DFT results

r²SCAN predicts that BeSnAs2 (Pna2_1) has a total magnetic moment per atom of 0.00 μB/atom. r2SCAN+rVV10 predicts that the (001) surface of GdIn13Se21 (P1) has a γ_surf of 0.13 J/m2. r²SCAN gives CaGe38TcTe8Se32 (P1) a V/N of 25.9 Å^3/atom. r2SCAN+rVV10 gives BaHfN2 (P4/nmm) a ΔEf of -1.65 eV/atom. r²SCAN predicts that a H_i center in MnFeCo2 (P4/mmm) has a H binding energy (one added atom) of -0.05 eV, a relaxation volume Ω_rel of an interstitial hydrogen atom of 3.9 Å³, a change in the cell's net magnetic moment due to a single hydrogen interstitial of 0.69 Bohr magnetons and a total moment difference M_tot(host) − M_tot(host + one H atom) of -0.69 Bohr magnetons. r²SCAN predicts that Ni3Ge2 (P6_3/mcm) has a total magnetic moment per atom of 0.00 μB/atom. r²SCAN predicts that Nb16InPbSi6C8 (P-6m2) has a ΔEf of -0.56 eV/atom. r2SCAN+rVV10 predicts that Ba2BiRhO5 (Cmcm) has a V/N of 16.1 Å^3/atom. r²SCAN predicts that Hf6TiN8 (Fm-3m) has a V/N of 11.8 Å^3/atom. r²SCAN gives La2OTe2 (Ibam) an average surface energy of the equilibrium crystal shape of 0.51 J/m2, an area fraction of the dominant facet family in the Wulff shape of 25 %, a Wulff shape flatness of 1.2, a crystal elongation from the Wulff construction of 1.19, an equilibrium morphology sphericity of 0.92 and a nanoparticle formation energy (size 5 nm) of -2.429 eV/atom. r2SCANh gives MgMnFeH6 (F-43m) a V/N of 7.1 Å^3/atom. PBEsol predicts that Ti8C2N5 (Immm) has a ΔEf of -1.61 eV/atom. r²SCAN gives PdRuSbTe3 (P2_1) (slab: large) a ΔE_OH* (r2SCAN) of 0.35 eV and a ΔE_OOH* (r2SCAN) of 3.51 eV. r²SCAN predicts that Mn13Pt6Sb13 (R3) has a maximum local magnetic moment of 4.17 Bohr magnetons, a magnetisation μ0M of 0.90 T, a magnitude of the spin polarisation P at the Fermi energy of 51 % and a lowest energy among non-FM spin configurations, referenced to FM of 31 meV per magnetic atom. r²SCAN gives Bi2(CN2)3 (R-3c) a ΔEf of 0.23 eV/atom. HSE06 gives Y3SbO7 (Cmcm) a calculated E_gap of 4.86 eV. DD-r2SCANH with spin-orbit coupling gives SiAsSe (C2) a calculated E_gap of 3.02 eV. r2SCAN+rVV10 predicts that CsLuTe2 (P6_3/mmc) has a shear modulus of 19 GPa and a modulus of elasticity of 48 GPa. r²SCAN predicts that Er2Rh9B6 (P6/mmm) has a shear modulus of 110 GPa and a modulus of elasticity of 283 GPa. r²SCAN gives NiRh (I4_1/amd) a shear modulus of 103 GPa and a modulus of elasticity of 266 GPa. r²SCAN gives Mn2Ir3PdAu (Cmmm) a ΔEf of -0.28 eV/atom. band alignment (HSE06, as a correction to r2SCAN) gives the (51-1) surface of Ca2MgMn2(CN2)5 (C2/m) (against: CdTe) a HSE06 conduction band offset relative to CdTe of 3.29 eV, a HSE06 hole injection barrier from CdTe of -0.67 eV and a HSE06 min(CBO, VBO) vs. CdTe of -0.67 eV. r2SCAN+U predicts that ZnFe2O4 (P21/m) has a ΔEf of -1.63 eV/atom. Experiment gives ZnFe2O4 (Fd-3m) a formation enthalpy of -1169.4 kJ/mol, or -1.7314 eV/atom. r2SCAN+rVV10 gives LiAl5Sb4Te2 (Cm) a bulk modulus B0 of 47 GPa. r²SCAN gives the (113) surface of Mn2Ni4GaSn (P4/mmm) a γ_surf of 1.63 J/m2. HSE06 with spin-orbit coupling gives Mg3N6Te2 (R-3) a difference between the direct and fundamental band gaps (HSE06+SOC) of 0.22 eV and a HSE06 energy gap without minus with spin-orbit interaction of 0.00 eV. r²SCAN predicts that Cs2Ta3IO12 (P4_332) has a shear modulus of 87 GPa and a modulus of elasticity of 212 GPa. RPBE gives WMo2B2 (P4/mbm) (slab: large) (remark: −1.61 eV on another face) an adsorption energy of atomic oxygen at the GGA-RPBE level of -1.32 eV. r²SCAN gives Li6Zn6SbO4(AsO4)5 (P1) a shear modulus of 26 GPa and a modulus of elasticity of 70 GPa. r²SCAN predicts that MnP-type PtGe (Pnma) has a shear modulus of 63 GPa and a modulus of elasticity of 167 GPa. r²SCAN gives angelellite (Fe4O3(AsO4)2) a shear modulus of 64 GPa and a modulus of elasticity of 164 GPa. r2SCAN+U gives Ce9Cu2O20 (I4_1/a) a shear modulus of 71 GPa and a modulus of elasticity of 189 GPa.